First-principles data

rVV10 gives MgTl$_{2}$S$_{4}$ (space group #166) a polycrystalline shear modulus in the Voigt-Reuss-Hill approximation of 13.84 GPa, an E$_{Hill}$ of 36.88 GPa, an elastic constant C$_{11}$ of 65.67 GPa, an elastic constant C$_{12}$ of 32.40 GPa, an elastic constant C$_{13}$ of 18.99 GPa and an elastic constant C$_{33}$ of 60.70 GPa.
PET-MAD-S 1.6 (machine-learned potential) gives Sc$_{6}$AsP$_{2}$S$_{3}$ (space group #12) a polycrystalline shear modulus in the Voigt-Reuss-Hill approximation of 60.03 GPa, an E$_{Hill}$ of 146.9 GPa, a max. Γ phonon freq. (computed cell) of 336.1 cm^-1, a mixing energy relative to Sc$_{2}$AsS and Sc$_{2}$PS in the R$\bar{3}$m structure of 1.132 meV atom⁻¹, a ν$_{H}$ of 0.223 and an aggregate compressional wave velocity V$_{P}$ of 6.703 km/s.
PET-OMAD-S (machine-learned potential) gives MgAg$_{3}$B (space group #194) a polycrystalline shear modulus in the Voigt-Reuss-Hill approximation of 40.04 GPa, an E$_{Hill}$ of 106.8 GPa, an elastic constant C$_{11}$ of 152.7 GPa, an elastic constant C$_{12}$ of 82.66 GPa, an elastic constant C$_{13}$ of 84.11 GPa and an elastic constant C$_{33}$ of 151.6 GPa.
DFT-PBEsol predicts that tetragonal Bi2 Mg1 Sn1 (space group I-42d) has a polycrystalline shear modulus in the Voigt-Reuss-Hill approximation of 10.64 GPa, an E$_{Hill}$ of 28.86 GPa, an elastic constant C$_{11}$ of 42.11 GPa, an elastic constant C$_{12}$ of 29.28 GPa, an elastic constant C$_{13}$ of 28.85 GPa and an elastic constant C$_{33}$ of 43.40 GPa.
MACE-MPA-0 (machine-learned potential) gives MgLaAg$_{2}$ (space group #166) a polycrystalline shear modulus in the Voigt-Reuss-Hill approximation of 20.30 GPa, an E$_{Hill}$ of 53.95 GPa, an elastic constant C$_{11}$ of 79.76 GPa, an elastic constant C$_{12}$ of 35.83 GPa, an elastic constant C$_{13}$ of 44.26 GPa and an elastic constant C$_{33}$ of 65.73 GPa.
EAM (force field) gives NiAg3 (space group Pmmm) (remark: doubtful: it relaxed to a cell whose proportions differ from the given one's by over 8%) a polycrystalline shear modulus in the Voigt-Reuss-Hill approximation of 37.41 GPa, an E$_{Hill}$ of 101.3 GPa, a ν$_{H}$ of 0.354, an aggregate compressional wave velocity V$_{P}$ of 4.072 km/s, a polycrystalline shear wave velocity of 1.934 km/s and a Debye temperature (elastic) of 257.8 K.
DFT-PBEsol gives Zn$_{2}$STe (space group #156) a polycrystalline shear modulus in the Voigt-Reuss-Hill approximation of 26.88 GPa, an E$_{Hill}$ of 70.18 GPa, an elastic constant C$_{11}$ of 97.06 GPa, an elastic constant C$_{12}$ of 42.97 GPa and an elastic constant C$_{13}$ of 34.87 GPa.
PET-OMAD-S (machine-learned potential) gives Cd$_{4}$S$_{3}$O (space group #8) a polycrystalline shear modulus in the Voigt-Reuss-Hill approximation of 15.73 GPa, an E$_{Hill}$ of 43.67 GPa, a max. Γ phonon freq. (computed cell) of 384.8 cm^-1, a ν$_{H}$ of 0.388, an aggregate compressional wave velocity V$_{P}$ of 4.058 km/s and a polycrystalline shear wave velocity of 1.734 km/s.